Computed values

Crystal, Space group, Case, Theory, Remark, Result
TiN, Fm-3m, "free-standing wire, 0.83 nm across and running along [100],, longitudinal transport at 300 K, one 24-atom Ti12N12 unit per period", r2SCAN, not checked against measurements, ballistic conductance at E − EF = -0.2 eV 6.86 G₀; ballistic conductance at E − EF = -0.1 eV 7.49 G₀; ballistic conductance at E − EF = +0.1 eV 7.99 G₀; ballistic conductance at E − EF = +0.2 eV 7.96 G₀
Ru, P63/mmc, "free-standing wire, 1.15 nm across and running along [10-10],, periodic cell of 36 atoms, current parallel to the wire, at 300 K", r2SCAN, "not checked against measurements; magnetic here, unlike the bulk, perhaps spuriously; functionals differ widely on its moments", ballistic conductance at E − EF = -0.2 eV 8.77 G₀; ballistic conductance at E − EF = -0.1 eV 8.11 G₀; ballistic conductance at E − EF = +0.1 eV 7.92 G₀; ballistic conductance at E − EF = +0.2 eV 8.50 G₀
Ir, Fm-3m, "free-standing wire, 0.65 nm across and running along [100],, periodic cell of 9 atoms, current parallel to the wire, at 300 K", r2SCAN, "not checked against measurements; magnetic here, unlike the bulk, perhaps spuriously; functionals differ widely on its moments; its moments gain little, and may vanish with more k-points; a lower magnetic state may have been missed", ballistic conductance at E − EF = -0.2 eV 4.26 G₀; ballistic conductance at E − EF = -0.1 eV 3.75 G₀; ballistic conductance at E − EF = +0.1 eV 4.05 G₀; ballistic conductance at E − EF = +0.2 eV 4.34 G₀
TaSi2, P6222, "free-standing wire, 0.48 nm across and running along [2-1-10],, longitudinal transport at 300 K, one 6-atom Ta2Si4 unit per period", r2SCAN, not checked against measurements; partly reconstructed from the ideal cut, ballistic conductance at E − EF = -0.2 eV 0.993 G₀; ballistic conductance at E − EF = -0.1 eV 0.797 G₀; ballistic conductance at E − EF = +0.1 eV 0.836 G₀; ballistic conductance at E − EF = +0.2 eV 3.49 G₀
TaAs, I41md, "free-standing 0.44 nm diameter [100] nanowire, 3 atoms per repeat, as TaAs2, 300 K, current along the wire", PBEsol on rescaled r2SCAN geometries, not checked against measurements; the relaxation wasn't fully converged; very sensitive to the Fermi level, ballistic conductance at E − EF = -0.2 eV 2.96 G₀; ballistic conductance at E − EF = -0.1 eV 2.56 G₀; ballistic conductance at E − EF = +0.1 eV 0.963 G₀; ballistic conductance at E − EF = +0.2 eV 0.744 G₀
TaP, I41md, "free-standing wire, 1.24 nm across and running along [110],, longitudinal transport at 300 K, one 36-atom Ta18P18 unit per period", PBEsol on rescaled r2SCAN geometries, not checked against measurements; partly reconstructed from the ideal cut; the k-mesh may miscount a channel, "G_ball 4.95 G₀; ballistic conductance per unit cross-sectional area 0.322 ×10¹⁵ S/m²; ballistic G/A as a fraction of the bulk value 5.94; relative conductivity σ/σ_bulk (constant-τ approximation, same τ for both) 2.79"
Mo, Im-3m, "free-standing wire, 0.62 nm across and running along [100],, periodic cell of 6 atoms, current parallel to the wire, at 300 K", PBEsol + non-self-consistent spin-orbit coupling on rescaled r2SCAN geometries, not checked against measurements; very sensitive to the Fermi level, ballistic conductance at E − EF = -0.2 eV 6.31 G₀; ballistic conductance at E − EF = -0.1 eV 5.81 G₀; ballistic conductance at E − EF = +0.1 eV 3.01 G₀; ballistic conductance at E − EF = +0.2 eV 3.73 G₀
WSi2, I4/mmm, "free-standing wire, 0.44 nm across and running along [001],, longitudinal transport at 300 K, one 9-atom W3Si6 unit per period", PBEsol on rescaled r2SCAN geometries, not checked against measurements; partly reconstructed from the ideal cut, ballistic conductance at E − EF = -0.2 eV 2.37 G₀; ballistic conductance at E − EF = -0.1 eV 2.05 G₀; ballistic conductance at E − EF = +0.1 eV 1.58 G₀; ballistic conductance at E − EF = +0.2 eV 1.88 G₀
NbAs, I41md, "free-standing wire, 1.29 nm across and running along [110],, longitudinal transport at 300 K, one 36-atom Nb18As18 unit per period", r2SCAN, not checked against measurements; partly reconstructed from the ideal cut; the k-mesh may miscount a channel, ballistic conductance at E − EF = -0.2 eV 5.76 G₀; ballistic conductance at E − EF = -0.1 eV 5.88 G₀; ballistic conductance at E − EF = +0.1 eV 4.24 G₀; ballistic conductance at E − EF = +0.2 eV 4.07 G₀
RhSi, P213, "free-standing 0.75 nm diameter [111] nanowire, 28 atoms per repeat, as Rh14Si14, 300 K, current along the wire", RPBE on rescaled r2SCAN geometries, not checked against measurements; partly reconstructed from the ideal cut, ballistic conductance at E − EF = -0.2 eV 1.46 G₀; ballistic conductance at E − EF = -0.1 eV 0.903 G₀; ballistic conductance at E − EF = +0.1 eV 0.657 G₀; ballistic conductance at E − EF = +0.2 eV 0.259 G₀
Ag, Fm-3m, "free-standing wire, 2.04 nm across and running along [110],, periodic cell of 55 atoms, current parallel to the wire, at 300 K", r2SCAN, not checked against measurements; the k-mesh may miscount a channel, ballistic conductance at E − EF = -0.2 eV 37.3 G₀; ballistic conductance at E − EF = -0.1 eV 38.4 G₀; ballistic conductance at E − EF = +0.1 eV 36.6 G₀; ballistic conductance at E − EF = +0.2 eV 35.8 G₀
Al, Fm-3m, "free-standing wire, 1.51 nm across and running along [100],, periodic cell of 45 atoms, current parallel to the wire, at 300 K", r2SCAN, not checked against measurements, ballistic conductance at E − EF = -0.2 eV 27.4 G₀; ballistic conductance at E − EF = -0.1 eV 27.7 G₀; ballistic conductance at E − EF = +0.1 eV 28.7 G₀; ballistic conductance at E − EF = +0.2 eV 29.6 G₀